With rSCAN, we obtain for BaSe2S in P-421m (-1% uniaxial strain along [100]) an atomic volume of 28.0 Å^3/atom.
Calculations on tetragonal PbGa<sub>2</sub>PdCa in I4mm with PET-OMat-S (machine-learned potential) (remark: without LO-TO splitting) yield a highest Γ-point phonon frequency of 174 cm⁻¹.
Calculations on monoclinic HfAlYN<sub>2</sub> in C2/m with rVV10 yield an isotropic aggregate V<sub>S</sub> of 2.995 km s⁻¹ and a θ<sub>D</sub> from elastic constants of 409.2 K.
With MACE-MPA-0 (machine-learned potential), we obtain for cubic InV<sub>3</sub> in Pm-3n (remark: doubtful: the cell is unstable against strain in DFT) an incompressibility of 150 GPa.
With DD-RSH-CAM, we obtain for Rb2PtSe2 in Immm (on the lattice of Rb2PtS2) a calculated E<sub>g</sub>^dir of 3.475 eV.
Calculations on rhombohedral In<sub>6</sub>BP<sub>4</sub>As<sub>3</sub> in R3m with r2SCAN+rVV10 yield an atomic volume of 24.6 Å^3/atom.
Calculations on rhombohedral Sc<sub>2</sub>SbTe in R-3m (same cell size and shape as Sc<sub>2</sub>SbSe) with r2SCAN meta-GGA yield a lowest optical phonon frequency at Γ (imaginary shown as negative) of 140.9 cm⁻¹, a phonon-limited basal-plane resistivity at room temperature of 17.31 μΩ cm, a c-axis electron-phonon resistivity at room temperature of 18.39 μΩ cm, an electron-phonon coupling strength λ of 0.263 and a mean free path of electrons at room temperature of 8.865 nm.
Calculations on tetragonal InAlK<sub>2</sub>Te<sub>4</sub> in I-42m with DFT-LDA yield a conduction-band effective mass of 0.34 m0.
Calculations on rhombohedral Ge<sub>2</sub>SiC in R3m with MACE-MPA-0 (machine-learned potential) yield an atomic volume of 16.2 Å^3/atom.
With PET-MAD-S 1.6+D3(BJ) (machine-learned potential), we obtain for rhombohedral La<sub>2</sub>SeF<sub>2</sub>Cl<sub>2</sub> in R-3m (-1.2% [1-100] uniaxial strain) a lowest optical phonon frequency at Γ (imaginary shown as negative) of 53.04 cm⁻¹.
Calculations on LiGaSeS in I212121 (-1.5% biaxial strain in the (001) plane) with DFT (PBEsol) (remark: without LO-TO splitting) yield a highest Γ-point phonon frequency of 389 cm⁻¹.
With TASK, we obtain for B3 beryllium selenide (-1.6% biaxial strain parallel to (110)) a calculated E<sub>gap</sub> of 3.73 eV. Experiment gives unstrained BeSe (F-43m) a band gap of 4.2 eV.
With DFT-LDA, we obtain for trigonal Ag<sub>3</sub>RbTe<sub>2</sub> in P-3m1 (+1.6% biaxial strain in (0001), no Poisson relaxation) (remark: doubtful: it relaxed to a cell whose proportions differ from the given one's by over 8%) a calculated E<sub>gap</sub> of 1.27 eV.
With DFT-LDA, we obtain for trigonal Sc<sub>4</sub>SnSe<sub>7</sub> in P-3m1 a directional harmonic mean hole mass ⟨1/m<sub>h</sub>*⟩⁻¹ of 0.596 m0, an arithmetic mean of the Voigt and Reuss shear moduli of 21.49 GPa, a VRH-averaged elastic modulus E of 54.56 GPa, a C11 of 99.10 GPa and a C12 of 28.08 GPa.
Calculations on tetragonal MgB<sub>2</sub>C<sub>2</sub> in I4/mcm with PET-OMAD-S (machine-learned potential) (remark: doubtful: the cell is unstable against strain in DFT) yield a C11 of 370.3 GPa, a C12 of 451.7 GPa, a C13 of -31.02 GPa, a C33 of 214.2 GPa and a C44 of 7.12 GPa.
Calculations on monoclinic AlAgSe<sub>2</sub>O<sub>8</sub> in C2/m with HSE06 hybrid DFT (remark: doubtful: it includes the strain energy of another functional's geometry) yield an enthalpy of formation of -1.11 eV/atom.
With r2SCAN meta-GGA, we obtain for Ca2MgN2 in C2/m (-0.5% biaxial strain in the (001) plane) (remark: without LO-TO splitting) a highest Γ-point phonon frequency of 573 cm⁻¹.
With PET-OMat-S (machine-learned potential), we obtain for GaAlBAs3 in P3m1 (at 2.5 GPa) a lattice thermal conductivity (κ<sub>xx</sub> + κ<sub>yy</sub> + κ<sub>zz</sub>)/3 at room temperature of 22.41 W m⁻¹ K⁻¹, a κ<sub>ph</sub>(300 K) perpendicular to the c axis of 25.18 W m⁻¹ K⁻¹, a lattice contribution to the c-axis thermal conductivity at room temperature of 16.87 W m⁻¹ K⁻¹ and a directionally averaged lattice thermal conductivity at room temperature without isotope scattering of 22.74 W m⁻¹ K⁻¹.
Calculations on orthorhombic chromium diarsenide in Pnnm with HSE06 hybrid DFT (remark: not the ground state; doubtful: the cell isn't fully relaxed) yield a largest local magnetic moment (spin contribution) of 3.117 μB.
With PET-OMat-S (machine-learned potential), we obtain for hexagonal Sn<sub>3</sub>Ag<sub>2</sub>Ba in P6/mmm an atomic volume of 27.8 Å^3/atom.
Calculations on L12 AgPt<sub>3</sub> in Pm-3m (+1.6% biaxial strain parallel to (001)) with r2SCAN meta-GGA yield a lowest optical phonon frequency at Γ (imaginary shown as negative) of 107.5 cm⁻¹.
Calculations on tetragonal ordered Hf<sub>0.5</sub>Zr<sub>0.5</sub>Ag<sub>5</sub> in I4/mmm with PET-OMAD-S (machine-learned potential) yield an enthalpy of formation of -0.01 eV/atom.
Calculations on tetragonal GaY<sub>2</sub>Sb<sub>4</sub> in P-4m2 with optPBE-vdW yield an enthalpy of formation of -0.62 eV/atom.
With MACE-MPA-0 (machine-learned potential), we obtain for tetragonal AlMoSb in I4mm an atomic volume of 17.2 Å^3/atom.
Calculations on tetragonal CoTeO in P4/nmm with r2SCAN meta-GGA (remark: doubtful) yield an atomic volume of 18.2 Å^3/atom.
With r2SCAN meta-GGA, we obtain for Hf3ZrO in Pm-3m (remark: doubtful: two programs disagree under PBEsol) an electrical resistivity at 300 K of 20.0 μΩ cm.
Calculations on tetragonal ZnCu<sub>2</sub>Br<sub>4</sub> in I-42m with DFT (PBEsol) yield an atomic volume of 24.4 Å^3/atom.
With DFT (PBEsol), we obtain for rhombohedral ScLaSe<sub>2</sub> in R3m an electrical resistivity at 300 K of 33.4 μΩ cm.
With rev-vdW-DF2, we obtain for rhombohedral Mg<sub>2</sub>CdS<sub>2</sub>Se in R3m (at 8 GPa) a calculated E<sub>gap</sub> of 1.53 eV.
With r2SCAN meta-GGA, we obtain for orthorhombic MnNb<sub>2</sub>Ta in Immm (same cell size and shape as HfNb<sub>2</sub>Mn) an average nearest-neighbor distance of 2.744 Å and a mean distance between the tantalum site and the 14 closest atoms of 2.990 Å.
With HSE06 hybrid DFT, we obtain for rhombohedral Al<sub>3</sub>InP<sub>2</sub>As<sub>2</sub> in R3m (at 4 GPa) an atomic volume of 21.9 Å^3/atom.
With HSE06 hybrid DFT, we obtain for tetragonal ZnNaKTe<sub>2</sub> in I-4m2 an enthalpy of formation of -0.84 eV/atom.